First-principles data

- cubic BAs (F-43m), [100] tensile test at a constant confining pressure of 8 GPa, other stresses relaxed, stress and strain measured from the hydrostatically compressed state: r2SCAN meta-GGA lateral strain ε_lat parallel to [010] at 15% axial extension -2.0 %, lateral strain ε_lat parallel to [010] at 17.5% axial extension -2.1 %, lateral strain ε_lat parallel to [010] at 20% axial extension -2.2 %, lateral strain ε_lat parallel to [010] at 22.5% axial extension -2.3 %, lateral strain ε_lat parallel to [010] at 25% axial extension -2.3 %, lateral strain ε_lat parallel to [010] at 27.5% axial extension -2.4 %